Computed values

According to HSE06 at r2SCAN's lattice, Fe on Ga's site next to P on N's site in wurtzite GaN (P63mc) (charge 0, C3v symmetry) has a mean distance from P to 3 Ga neighbours (for the defect's P) of 2.213 Å.